[DFT-LDA] AuPtRuV in Pmmm, orthorhombic (remark: doubtful: it includes the strain energy of another functional's geometry): E_mix (ref. VRuPt2 and VRuAu2, both P4/mmm) = 54.47 meV/atom